hybrid DFT (HSE06) predicts that ordered Sr$_3$Sn$_{0.5}$Ge$_{0.5}$O (Fm$\bar{3}$m) has a calculated bandgap energy of 0.21 eV.